Task: estimate the r²SCAN result for a Ga atom occupying a Zn lattice site in tetragonal ZnIr₄Nb₃ [#123] (1 in 4).
Answer: density of states within about 0.4 eV of the Fermi level 0.717 states/eV per atom

Task: estimate the optB88-vdW result for a neutral Ru-on-Ir antisite in RuIrO4 [Cmmm] (24-atom cell).
Answer: density of states within about 0.4 eV of the Fermi level 0.514 states/eV per atom

Q: What does PBEsol give for orthorhombic AlHf₃N [#63]?
A: The density of states within about 0.4 eV of the Fermi level is 0.507 states/eV per atom.

Task: estimate the r²SCAN+rVV10 result for a neutral H interstitial in TiCoNi2Al4 [P4/mmm] (32-atom cell).
Answer: density of states within about 0.4 eV of the Fermi level 0.510 states/eV per atom

Q: What does r²SCAN+SOC give for a Te atom occupying an As lattice site in orthorhombic InB₃P₂As₂ [#38] (1 in 18)?
A: The density of states within about 0.4 eV of the Fermi level is 0.116 states/eV per atom.

Task: estimate the optB86b-vdW result for monoclinic Au₆Pd₃Mn₂ [#12].
Answer: density of states within about 0.4 eV of the Fermi level 0.397 states/eV per atom, spin polarisation near the Fermi level -24.88 % and largest spin moment on one atom 3.884 μB

Task: estimate the PBEsol result for a neutral O vacancy (4-fold site) in SrLaTi2O6 [I-42m] (40-atom cell).
Answer: density of states within about 0.4 eV of the Fermi level 0.322 states/eV per atom

Task: estimate the PBEsol result for a Zn atom occupying a Mn lattice site in cubic AlMn₄Hf [#216] (1 in 16).
Answer: density of states within about 0.4 eV of the Fermi level 1.159 states/eV per atom, spin polarisation near the Fermi level 7.31 % and largest spin moment on one atom 0.510 μB

Q: What does HSE06 give for orthorhombic Al₆PtRh₅ [#65]?
A: The density of states within about 0.4 eV of the Fermi level is 0.231 states/eV per atom.

Task: estimate the PBEsol result for neutral He at an interstitial site in orthorhombic W₁₄TaTi [#65] (32-atom cell) (remark: doubtful: the cell isn't fully relaxed).
Answer: density of states within about 0.4 eV of the Fermi level 0.414 states/eV per atom

Task: estimate the HISS result for a Ca atom occupying an Yb lattice site in cubic Cu₄PdYb [#216] (1 in 4).
Answer: density of states within about 0.4 eV of the Fermi level 0.225 states/eV per atom

Q: What does HSE06 give for a neutral vacancy on the Au sublattice in cubic AuMoTi₂ [#225] (32-atom cell)?
A: The density of states within about 0.4 eV of the Fermi level is 0.558 states/eV per atom.